First-principles data

An O atom (bonded to 3 In; to 4 In without the defect; 2.51 Å from the defect) at an O vacancy holding two H (charge +2; as one H on metal and a hydroxyl; the missing O was bonded to 4 In; nearest metals In at 2.0 Å, In at 2.3 Å, In at 2.4 Å, In at 2.9 Å and In at 4.0 Å) in In2O3 in the amorphous state was studied in HSE06 on r²SCAN geometries (remark: such values missed their lab check; a learned potential made the glass), where its nuclear quadrupole coupling constant C_Q of ¹⁷O equals 5.25 MHz.

An O atom (neighbours Zn at 2.00 Å (which has 3 O), Zn at 2.02 Å (4 O), In at 2.11 Å (4 O), In at 2.31 Å (6 O); 2.66 Å from the defect) at an O vacancy (charge 0; the missing O was bonded to 2 In and 2 Zn; nearest metals In at 1.8 Å, Zn at 1.8 Å, Zn at 2.5 Å, In at 2.7 Å and Zn at 3.1 Å) in amorphous In-Zn-O with In:Zn = 1:2 was studied in LAK on r²SCAN geometries (remark: such values missed their lab check; a learned potential made the glass), where its nuclear quadrupole coupling constant C_Q of ¹⁷O equals -1.65 MHz and its ηQ equals 0.37.